The reaction HfCp(NMe2)3 → C11H22HfN3* + H* (by C-H scission; HfCp(NMe2)3 = (cyclopentadienyl)tris(dimethylamido)hafnium) at a full inhibitor layer of acetylacetone (enol) (bound by Hacac → C5H7O2* + ½ H2; 2.7 per nm²), less one molecule per cell, on clean W(110) (simulation cell cross-section 1.48 nm²) was studied in r2SCAN+rVV10 (remark: not checked against measurements), where its transition-state energy (relative to the separated reactants) equals -1.02 eV, its activation barrier (from the adsorbed state) equals 1.19 eV, its shift of the transition-state energy by the inhibitor (inhibited less uninhibited surface, each at its best site) equals 2.19 eV and its reaction energy (from the separated reactants to the adsorbed products) equals -2.13 eV.
The reaction Si-O + H2 → Si-H + H-O of one molecule with one Si-O bond in porous OSG (SiCOH) with CH3/Si = 2/3 (Si27C18O45H54 cell) (one bond selected for low TS and product energies, r = 1.64 Å, CN(attacked Si) = 3 O + 1 C, CN(leaving O) = 2 Si, angle at the leaving atom 128°) was studied in r2SCAN+rVV10 (remark: barely checked against measurements; the glass is a bond-switching model; probably about 0.2 eV too low, to judge by coupled cluster on molecules), where its transition-state energy (relative to the free gas and the empty glass) equals 2.49 eV and its activation barrier (from the molecule's lowest state beside the bond) equals 2.42 eV.